Simulation summary

Formula, Symmetry, System, Theory, Remark, Result
YSc, P-6m2, -, PBE, -, density of states within about 0.2 eV of the Fermi level 1.955 states/eV per atom; mean Fermi velocity 2.363 10⁵ m/s
Fe2Co2PtNi, Amm2, "(010) surface, 5.5 Å film", r²SCAN, -, density of states within about 0.2 eV of the Fermi level 0.739 states/eV per atom; spin polarisation near the Fermi level -66.85 %; largest spin moment on one atom 3.186 μB
L11 NiCu, R-3m, "(10-10) surface, 3.5 Å film", LDA, -, density of states within about 0.2 eV of the Fermi level 1.418 states/eV per atom
CrSi2(110) surface, I4/mmm, t_film = 10.8 Å, r²SCAN, doubtful, density of states within about 0.2 eV of the Fermi level 0.513 states/eV per atom
ordered Cs0.5K0.5(101) surface, P4/mmm, t_film = 11.7 Å, PBE, -, density of states within about 0.2 eV of the Fermi level 0.865 states/eV per atom
PtNi2(010) surface, P21/m, t_film = 5.3 Å, PBE, -, density of states within about 0.2 eV of the Fermi level 1.942 states/eV per atom; spin polarisation near the Fermi level -80.00 %; largest spin moment on one atom 0.911 μB
C54 TiSi2(100) surface, Fddd, t_film = 4.8 Å, PBE, -, density of states within about 0.2 eV of the Fermi level 0.631 states/eV per atom
ZrGeSb(100) surface, P4/nmm, t_film = 9.5 Å, WC, doubtful, density of states within about 0.2 eV of the Fermi level 0.575 states/eV per atom